DFT results

## tetragonal SnHgLi2Te4 (I-42m)
HSE06+D3 results
E_hull (compound itself excluded from the hull): 27 meV/atom